Simulation summary

crystal; space group; case; theory; remark; E_f [eV atom⁻¹]; lab value
GaMg₅Mn₂; Pbam; -; PET-OMat-S (machine-learned potential); -; 0.10; -
AlMg₂O₄; I4/mmm; -; SevenNet-l3i5 (machine-learned potential); -; -2.26; -
Zr4NiCu; I422; -; DFT (r2SCAN); -; -0.21; -
IrSb; P6₃/mmc; -; r2SCAN+SOC; -; -0.23; -
NbW2Mo4; I4mm; -; MS-PBEl; doubtful: it includes the strain energy of another functional's geometry; -0.05; -
GaSBr; Amm2; -; RPA@r2SCAN; -; -0.81; -
GeSi₈C; R3m; -; DFT (LDA); doubtful: it includes the strain energy of another functional's geometry; 0.20; -
SnTaHf₂S₈; P3m1; -; r2SCAN+rVV10; -; -1.38; -
Ti2VMoS8; Pmm2; -; r2SCAN+rVV10; -; -1.22; -
NiMnFe₂Ge₈; Immm; -; DFT (r2SCAN); doubtful; 0.16; -
Ti4GeSe10; P-3m1; -; r2SCAN+D3(BJ); -; -1.08; -
Co₉Ni₂FeN₃; P-3m1; -; SevenNet-l3i5 (machine-learned potential); -; 0.03; -
In₄GdLa₃; P4/mmm; -; DFT-PBEsol; -; -0.53; -
V₂Nb₂C₃N; R-3m; -; optB88-vdW; doubtful: it includes the strain energy of another functional's geometry; -0.71; -
VBaO₃; Cmmm; -; hybrid DFT (HSE06); -; -2.68; -
Cu₈Co; I4/mmm; -; SevenNet-0 (machine-learned potential); -; 0.08; -
Sn₂GeTeSe₃; P1; P1 order with 46% unlike pairs; DFT (LDA); doubtful: it includes the strain energy of another functional's geometry; -0.20; -
ZrPdCuIn; F-43m; -; LAK; -; -0.46; -
chalcopyrite-type zinc tin antimonide; -; -; PET-OMat-S (machine-learned potential); -; -0.05; -
zinc germanium arsenide; R3m; -; RPA@r2SCAN; -; -0.12; ZnGeAs2 (I-42d): formation enthalpy = -73.2 kJ/mol
CdScMg₂; I4/mmm; -; DFT-PBEsol; -; -0.15; -
In₇As₄Sb₃; R3; -; SevenNet-l3i5 (machine-learned potential); -; -0.18; -
WSnS₂Se₂; C2/m; -; r2SCAN+rVV10; -; -0.43; -
PbSi4O9; P-6c2; -; DFT-PBEsol; -; -2.63; -